First-principles data

gas-phase dissociation Se(vinyl)2 → Se(vinyl) + C2H3 | B2GP-PLYP-D3(BJ)//ωB97X-D3(BJ) (remark: not checked against measurements) | bond dissociation energy at 0 K: 3.04 eV
gas-phase dissociation GaCl(NEtMe) → GaCl + NEtMe | PBE0-D3(BJ)//ωB97X-D3(BJ) (remark: not checked against measurements) | bond dissociation energy at 0 K: 0.81 eV